First-principles data

When an ordered monolayer of the aminosilane C8H21NSi (O-H* + R-SiMe2(NMe2) → O-SiMe2R* + HNMe2, R = butyl) on hydroxylated α-Al₂O₃(0001) (15.3 bridging OH/nm²) is calculated with r²SCAN+rVV10 on rev-vdW-DF2 geometries (remark: this kind of calculation missed its lab check), the most favourable monolayer density in terms of energy per molecule (of 2.04, 2.56 and 3.41) is 2.56 molecules/nm².
When the point defect Cu_Hf in monoclinic ordered Hf₀.₅Zr₀.₅O₂ (#7) (polar orthorhombic phase, Hf and Zr in alternate (001) planes, charge -2, spin 1/2, about C1 symmetry, nucleus: Cu with 5 O at 1.99 to 2.21 Å, part of the defect and with the most spin) is calculated with HSE06 (remark: transition-metal guests' couplings missed their lab check; much of the isotropic part may be the PAW potential's error; the orbital term is left out, and may be large), the ⁶³Cu HFC principal component of least magnitude is -3.39 MHz, the ⁶³Cu principal hyperfine coupling constant (intermediate in magnitude) is 23.9 MHz, the largest-magnitude principal value of the ⁶³Cu hyperfine tensor is -880 MHz and the ⁶³Cu Fermi contact term due to core polarisation is -245 MHz.
We ran CCSD(T)//ωB97X-D3(BJ) on cleavage of the CHF₂CHF–F bond in gas-phase CHF₂CHF₂ (parent molecule: 1,1,2,2-tetrafluoroethane) (remark: not checked against measurements) and found that its BDE at 0 K is 5.09 eV.
When the gas-phase ligand-exchange reaction ZrCl₄ + Zn(C₂H₅)₂ → Zr(C₂H₅)Cl₃ + Zn(C₂H₅)Cl is calculated with ωB97X-D3(BJ), the first reactant's reacting Zr–Cl bond length is 2.31 Å, the Mayer bond order of the reacting Zr-Cl bond in the first reactant is 1.12, the Hirshfeld stockholder charge of the first reactant's zirconium atom is 0.63 e, the R_Zn–C (reacting bond in reactant 2) is 1.96 Å, the second-reactant Mayer bond order for the Zn–C bond that undergoes reaction is 0.97 and the Hirshfeld charge at the Zn center of the second reactant is 0.48 e.
When the bond-breaking step SiF₂* → SiF* + F* on oxygen-precovered molybdenum (110), 10.7 O nm⁻² (periodic surface cell of 1.12 square nanometres) is calculated with harmonic transition-state theory on rev-vdW-DF2 (remark: this method missed its lab check on clean surfaces' barriers; the layer rearranges into a higher form than its reference, and a lower one may exist; the layer has a lower arrangement that the search missed), the log10 of the forward rate constant in s⁻¹ at 200 °C is 4.5, the log10 of the forward rate constant in s⁻¹ at 300 °C is 5.9 and the log10 of the forward rate constant in s⁻¹ at 400 °C is 6.9.
When the reaction of [GeF₄(OH)(H₂O)]⁻ with HF in water to give [GeF₅(H₂O)]⁻ and H₂O is calculated with LC-ωPBE-D3(BJ)/SMD//B3LYP-D4 with no outer waters (remark: not checked against measurements, and ωB97M-V/SMD's mean absolute error on binding constants is 8.1 log units), the decadic logarithm of Keq at 25 °C is 7.0.
When BF₃ on Si(100)-(2×1) with each dimer atom capped by a single Cl (not dissociated, surface concentration 0.85E14 cm-2) is calculated with RPBE-D3//r²SCAN+rVV10 (remark: not checked against measurements), the Ead (negative values indicate attraction to the surface) is -0.11 eV.
We ran r2SCAN on Zn on the B site in Al7 B1 N8 (Cm) (ordered alloy) and found that its shortest Zn–N separation, defect charge 0 is 2.00 Å, its displacement of Zn from the lattice site in charge state 0 is 0.14 Å, its shortest Zn–N separation, defect charge -1 is 2.02 Å and its displacement of Zn from the lattice site in charge state -1 is 0.05 Å.